formula & symmetry & system & theory & remark & result \\
\hline
monoclinic HfO2 & P21/c & Ca on Hf's site next to S on O's site, charge +2, on the O site with 3 Hf at 2.04 to 2.14 Å, atom: O with 1 S at 1.65 Å, 2 Hf at 2.09 to 2.48 Å and 1 Ca at 2.32 Å, 1.6 Å from the defect & PBEsol ΔSCF on r2SCAN geometries & such values missed their lab check & O 1s BE shift referenced to the same crystallographic site in the pristine host 2.33 eV; O 1s BE shift referenced to the mean over O sites in the pristine host 2.09 eV \\
zinc blende Zn₀.₆₇Mg₀.₃₃O doped with In on 4.17% of cation sites, charge-compensated by cation vacancies on 2.08% of cation sites & - & cell and ions relaxed to zero stress, single Zn₂₉Mg₁₆In₂O₄₈ SQS cell & HSE06 on r2SCAN+rVV10 geometries & this method missed its lab check & calculated VBM–CBM gap (counting any defect levels) 2.7 eV \\
H₃PO₄-induced splitting of WO₂(OH)-OWO₂OH (WO₃ model cluster) at its W–O bond under aqueous conditions & - & no added explicit waters, c(etchant) = 1 mol dm⁻³, path starting with coordination of the new group to the metal & ωB97M-V/C-PCM//B3LYP-D4 & this method missed its lab check; includes the metal's uptake of water; the metal may hold too few waters; forms with a further bridge, which can be much lower, were left out & ΔGRC relative to isolated reactants (T = 25 °C) -0.6 kJ mol⁻¹; relative Gibbs energy of TS1 (W-O formation, 25 °C, separated reactants taken as zero) -5.9 kJ mol⁻¹; relative free energy ΔG of IM1 at 25 °C (bond still intact, new ligand other than water at the metal centre, separated reactants taken as zero) -27.5 kJ mol⁻¹; Gibbs free energy of TS2 (W–O bond formation) relative to the separated reactants at 25 °C -18.9 kJ mol⁻¹; relative free energy of the bond-intact second intermediate bearing a new non-aqua ligand on the metal (25 °C, sum of isolated reactants set to zero) -35.7 kJ mol⁻¹; ΔG of the product complex vs. separated reactants (25 °C) 27.3 kJ mol⁻¹ \\
(101) surface of α-cristobalite SiO₂ with 4.9 Q³ silanols per nm² & - & reaction O-SiH2(SiH3)* + H2O → O-SiH2(OH)* + SiH4 (co-reactant's ligand exchange; following O-H* + Si3H8 → O-SiH2(SiH3)* + SiH4; the grafted Si is bonded to one O of the surface), computational cell spanning 1.63 nm^2 & HSE06-D3(BJ)//r2SCAN+rVV10 with a CCSD(T) cluster correction & not checked against measurements & binding energy of the reactant to the surface (negative if bound) -0.70 eV; reaction energy with reactants and products at infinite separation -1.46 eV; ΔE_rxn from separated reactants to products still adsorbed on the surface -1.75 eV; energy of desorption of the volatile reaction product 0.29 eV \\
wurtzite GaN & - & manganese–scandium defect pair (MnGa–ScGa), charge -1, spin 5/2, about Cs symmetry, nucleus: Sc with 4 N at 2.02 to 2.07 Å, part of the defect, 3.2 Å from the atom with the most spin & DFT-HSE06 & transition-metal guests' couplings missed their lab check & ⁴⁵Sc hyperfine tensor eigenvalue closest to zero 0.15 MHz; ⁴⁵Sc A-tensor principal component of intermediate magnitude -0.72 MHz; scandium-45 principal hyperfine parameter of greatest magnitude 1.12 MHz; core-polarization contribution to the ⁴⁵Sc isotropic hyperfine coupling constant -0.58 MHz \\
surface reaction Ta(CH₃)₃Cl₂_ad → Ta(CH₃)₃Cl_ad + Cl_ad on Al-terminated Al₃Ta(110) in the presence of 17.9 coadsorbed Ta per nm² & - & periodic surface cell of 1.4 square nanometres & harmonic transition-state theory on rev-vdW-DF2 & this method missed its lab check on clean surfaces' barriers; it may split as it lands; may be too fast, as any rise to the separated fragments isn't counted & log10 of the forward rate constant in s⁻¹ at 200 °C 9.8; log10 of the forward rate constant in s⁻¹ at 300 °C 10.3; log10 of the forward rate constant in s⁻¹ at 400 °C 10.6 \\
zinc-blende GaAs & - & tin–vacancy defect pair (SnGa–VGa), total magnetization (μB): 2 for q = 0, 1 for q = -1 & DD-r2SCAN & such values missed their lab check & structural relaxation energy of the q = 0 state from the atomic positions of the q = -1 state 0.12 eV; S (q = 0, from the q = -1 geometry) 11; energy of the effective phonon mode at charge 0, 1D configuration coordinate for the 0/-1 transition 9 meV; structural relaxation energy of the q = -1 state from the atomic positions of the q = 0 state 0.13 eV; S (q = -1, from the q = 0 geometry) 9.8; energy of the effective phonon mode at charge -1, 1D configuration coordinate for the 0/-1 transition 12 meV \\
diffusion of the interstitial Cu in bulk rock-salt ZrN & - & - & DFT-r2SCAN & not checked against measurements & diffusion barrier 0.76 eV \\
rupture of the Si–N bond of Si(NH₂)₂F-NHSiH₃ (a molecular model of silicon nitride) by the HF₂⁻ anion together with the NH₄⁺ cation in water & - & 3 extra explicit H2O, [preassociated etchant] = 1 M, associative mechanism & r2SCAN-D4/SMD//B3LYP-D4 & this method missed its lab check & free energy of the H-transfer transition state TS4 relative to the isolated reactants at 25 °C -61.6 kJ mol⁻¹; free energy of the adduct INT4 relative to the isolated reactants at 25 °C -75.8 kJ mol⁻¹; ΔG‡ of TS5 measured from the separated reactants (H-transfer step, 25 °C) -42.9 kJ mol⁻¹; relative free energy ΔG of the adduct IM5 at 25 °C (separated reactants taken as zero) -64.6 kJ mol⁻¹; Gibbs energy of the sixth activated complex (Si-N cleavage) minus the summed Gibbs energies of the isolated reactants at 25 °C -38.7 kJ mol⁻¹ \\
HfAl₂O₅ in the amorphous state & - & reaction Hf-O + H2 → Hf-H + H-O of one molecule with one Hf-O bond, d(Hf–O) = 2.07 Å, bond selected for a low-lying product, attacked Hf 7-fold coordinated by O, leaving O bonded to 2 Al and 1 Hf, angles 103°, 104° to the bond & PBE0-D3(BJ) on r2SCAN+rVV10 geometries & a learned potential made the glass & calculated zone-center band gap of the bare supercell before adding the molecule 6.57 eV; calculated zone-center band gap of the supercell with the intact molecule next to the reaction site 6.67 eV \\
zinc blende AlN with In on 12.5% of the cation sites and Y on 12.5% of the cation sites & - & stress-free, one quasi-random Al36In6Y6N48 cell & DFT-PBEsol & not checked against measurements & E − Ewz 52.6 meV per formula unit \\
diamond (C) & - & yttrium at a substitutional site (YC), q = +1, no scattering by free electrons or holes & r2SCAN + T-matrix and Boltzmann transport & this method missed its lab check on dopants that give free carriers; rough, as it's largely extrapolated to long waves; rough, as its electronic state depends on the k-points; rough, as a distortion around the defect is nearly unstable; its structure depends on the supercell's size & κph (T = 300 K, n_def = 1 × 10²¹ cm⁻³) 73.1 W/(m·K) \\